Compound & Space group & System & Theory & Remark & Result \\
\hline
monoclinic magnesium zinc telluride MgZnTe2 & Cm, no. 8 & conduction electrons & HSE06+SOC & - & Seebeck coefficient at 600 K (doping 1e+18 per cm³) -374 μV/K; Seebeck coefficient at 600 K (doping 1e+19 per cm³) -194 μV/K; Seebeck coefficient at 600 K (doping 1e+20 per cm³) -103 μV/K \\
hexagonal yttrium fluorosulfide & - & conduction electrons & r2SCAN+SOC & - & Seebeck coefficient at 600 K (doping 1e+18 per cm³) -657 μV/K; Seebeck coefficient at 600 K (doping 1e+19 per cm³) -459 μV/K; Seebeck coefficient at 600 K (doping 1e+20 per cm³) -265 μV/K; Seebeck coefficient at 600 K (doping 1e+21 per cm³) -104 μV/K \\
Ti2TlC & P63/mmc & electrons & HSE06+SOC & - & Seebeck coefficient at 600 K (doping 1e+18 per cm³) 17 μV/K; Seebeck coefficient at 600 K (doping 1e+19 per cm³) 17 μV/K; Seebeck coefficient at 600 K (doping 1e+20 per cm³) 17 μV/K; Seebeck coefficient at 600 K (doping 1e+21 per cm³) 16 μV/K \\
monoclinic lanthanum calcium borate & C2, no. 5 & conduction electrons & HSE06+SOC & The electrons are so heavy that they may hop rather than move in bands, which the calculation assumes & Seebeck coefficient at 600 K (doping 1e+18 per cm³) -795 μV/K; Seebeck coefficient at 600 K (doping 1e+19 per cm³) -597 μV/K; Seebeck coefficient at 600 K (doping 1e+20 per cm³) -398 μV/K; Seebeck coefficient at 600 K (doping 1e+21 per cm³) -198 μV/K \\
PrBi & Fm-3m & holes & DFT-HSE06 & - & Seebeck coefficient at 600 K (doping 1e+18 per cm³) -7 μV/K; Seebeck coefficient at 600 K (doping 1e+19 per cm³) -7 μV/K; Seebeck coefficient at 600 K (doping 1e+20 per cm³) -5 μV/K; Seebeck coefficient at 600 K (doping 1e+21 per cm³) 14 μV/K \\
monoclinic In2SiTe6 & C2/c, no. 15 & conduction electrons & r2SCAN+SOC & The undoped crystal's own electrons and holes change the coefficient by 10 μV/K or more up to 10¹⁹ per cm³ at 900 K, and the second set's often at heavier doping and lower temperature too. Those values hang on the gap, and on giving electrons and holes the same relaxation time. r2SCAN usually makes a gap too narrow. HSE06 gives these bands a gap of 1.22 eV & Seebeck coefficient at 600 K (doping 1e+18 per cm³) -631 μV/K; Seebeck coefficient at 600 K (doping 1e+19 per cm³) -434 μV/K; Seebeck coefficient at 600 K (doping 1e+20 per cm³) -239 μV/K; Seebeck coefficient at 600 K (doping 1e+21 per cm³) -62 μV/K \\
orthorhombic Hg2CdSeS2 & Cmc21, no. 36 & conduction electrons & HSE06+SOC & - & Seebeck coefficient at 600 K (doping 1e+18 per cm³) -270 μV/K; Seebeck coefficient at 600 K (doping 1e+19 per cm³) -112 μV/K \\
monoclinic zirconium tin oxide ZrSnO4 & C2/c, no. 15 & conduction electrons & HSE06+SOC & - & Seebeck coefficient at 600 K (doping 1e+18 per cm³) -571 μV/K; Seebeck coefficient at 600 K (doping 1e+19 per cm³) -377 μV/K; Seebeck coefficient at 600 K (doping 1e+20 per cm³) -209 μV/K; Seebeck coefficient at 600 K (doping 1e+21 per cm³) -91 μV/K \\